We ran r2SCAN on Ta2Nb3Ge (space group R-3m) and found that its near-Fermi-level density of states (DOS, window half-width ≈ 0.2 eV) is 0.833 states/eV per atom, its Drude ħω_p (rms average over x, y and z) is 3.983 eV, its Drude plasma frequency for light polarized in the basal plane is 4.015 eV, its intraband plasma frequency ωp (E ∥ c) is 3.918 eV, its direction-averaged resistivity scaling figure of merit (ρ0λ) is 12.45 10⁻¹⁶ Ω m² and its in-plane ρ0 × λ (⊥ c) is 12.35 10⁻¹⁶ Ω m².
When Al4AsS3 (space group I4/mmm) (+2.4% uniaxial strain along [001]) is calculated with HSEsol, the near-Fermi-level density of states (DOS, window half-width ≈ 0.2 eV) is 0.287 states/eV per atom, the energy relative to the unstrained structure is 3.958 meV/atom and the uniaxial stress (+ tensile, − compressive) is 2.690 GPa.
When Au2AgSn2 (space group P3m1) (in the Pd2AgSn2 lattice) is calculated with SCAN+rVV10, the near-Fermi-level density of states (DOS, window half-width ≈ 0.2 eV) is 0.351 states/eV per atom.
We ran LDA on Hf2S (space group P6_3/mmc) (remark: doubtful) and found that its near-Fermi-level density of states (DOS, window half-width ≈ 0.2 eV) is 0.456 states/eV per atom.
When TiNiGa (space group P-62m) (under biaxial strain of -0.5% in the (10-10) plane) is calculated with HSE06, the near-Fermi-level density of states (DOS, window half-width ≈ 0.2 eV) is 0.359 states/eV per atom, the energy relative to the unstrained structure is 0.579 meV/atom and the half-trace of the in-plane stress tensor (compression negative) is -1.317 GPa.
When Pt3In4 (space group R-3m) (in the Rh3In4 lattice) is calculated with HISS, the near-Fermi-level density of states (DOS, window half-width ≈ 0.2 eV) is 0.297 states/eV per atom.
We ran rMS-RPBEl on Cu2As (space group P4/nmm) and found that its near-Fermi-level density of states (DOS, window half-width ≈ 0.2 eV) is 0.323 states/eV per atom.
We ran r2SCAN+SOC on YPt3P (space group P4mm) (-1% biaxial strain in the (001) plane) and found that its near-Fermi-level density of states (DOS, window half-width ≈ 0.2 eV) is 0.414 states/eV per atom, its energy relative to the unstrained structure is 3.180 meV/atom and its half-trace of the in-plane stress tensor (compression negative) is -3.054 GPa.
When V6CO2 (space group P-31m) is calculated with HSE06, the near-Fermi-level density of states (DOS, window half-width ≈ 0.2 eV) is 0.515 states/eV per atom.
We ran MS2 on B2 CoAl (space group Pm-3m) (+3% biaxial strain in the (111) plane) and found that its near-Fermi-level density of states (DOS, window half-width ≈ 0.2 eV) is 0.430 states/eV per atom, its mean magnitude of the group velocity on the Fermi surface is 2.522 10⁵ m/s, its energy relative to the unstrained structure is 25.96 meV/atom and its half-trace of the in-plane stress tensor (compression negative) is 12.40 GPa.
We ran HSE06 on ordered Zr0.25Ti0.75Si (space group Cm) (under uniaxial strain of +2% in the [100] direction) and found that its near-Fermi-level density of states (DOS, window half-width ≈ 0.2 eV) is 0.240 states/eV per atom, its energy relative to the unstrained structure is 3.361 meV/atom and its uniaxial stress (+ tensile, − compressive) is 3.555 GPa.
When RuAl5 (space group P-3m1) is calculated with r2SCAN, the near-Fermi-level density of states (DOS, window half-width ≈ 0.2 eV) is 0.421 states/eV per atom.
When MgLa3Y2 (space group P4/mmm) is calculated with optB88-vdW, the near-Fermi-level density of states (DOS, window half-width ≈ 0.2 eV) is 1.462 states/eV per atom.
When WC-type NbN (space group P-6m2) (+1.5% shear strain between [11-20] and [1-100]) is calculated with HSE06, the near-Fermi-level density of states (DOS, window half-width ≈ 0.2 eV) is 0.029 states/eV per atom, the energy relative to the unstrained structure is 1.608 meV/atom and the shear stress τ is 3.233 GPa.
We ran LDA on ZrSn2Ga (space group I4/mmm) and found that its near-Fermi-level density of states (DOS, window half-width ≈ 0.2 eV) is 0.680 states/eV per atom, its mean magnitude of the group velocity on the Fermi surface is 4.423 10⁵ m/s, its elastic stiffness coefficient c11 is 98.99 GPa, its elastic stiffness coefficient c12 is 103.2 GPa, its elastic stiffness coefficient c13 is 70.47 GPa and its elastic stiffness coefficient c33 is 130.0 GPa.
When TaCoCu4 (space group F-43m) is calculated with r2SCAN+rVV10 (remark: doubtful: a missing or small moment may come from starting with too little spin, or none), the near-Fermi-level density of states (DOS, window half-width ≈ 0.2 eV) is 0.360 states/eV per atom.